With r²SCAN, we obtain for Sc2Pt2Al3Si [Cm] a bulk modulus B of 134 GPa.
Calculations on CaCoGa4 [Pmma] with r²SCAN yield a bulk modulus B of 80 GPa.